First-principles data

CaRuNiSi₂ (1 0 0) in I-4m2, No. 119, 5.9 Å thick film / BEEF-vdW / theoretical VBM–CBM gap: 0.00 eV
wurtz-stannite MgCu₂SiS₄ / PBEsol / directional harmonic mean hole mass ⟨1/mh*⟩⁻¹: 0.745 m₀
InGa₂P₃ in P2, No. 3, germanium replacing phosphorus (next to 3 Ga and 1 In), 1 of 12 replaced / HSE06 / theoretical largest spacing between adjacent energy levels near the Fermi level: 1.288 eV / theoretical energy of the lowest unoccupied state relative to the highest occupied state: 0.000 eV
AgC₂S₂O₆F₆ in P-1, No. 2 / r²SCAN+D3(BJ) / E_form: -1.38 eV per atom
VWRh6 in P-6m2, neutral N interstitial, 24-atom cell, from the pure elements / rev-vdW-DF2 (remark: doubtful: it includes the strain energy of another functional's geometry) / defect formation enthalpy ΔHf: 1.44 eV
Y2ZrAs3 in I4/mmm / HSE06 / average DOS within approximately ±0.2 eV of the Fermi level: 0.241 states/eV per atom
K2AuIBr4 in C2/m / PBEsol / theoretical VBM–CBM gap: 0.48 eV
MgMnSi in P4/nmm, No. 129, neutral manganese vacancy, calculated in a cell of 24 atoms / PBEsol / average outward displacement of the defect's nearest neighbors: -0.149 Å / max. displacement of host atoms: 0.227 Å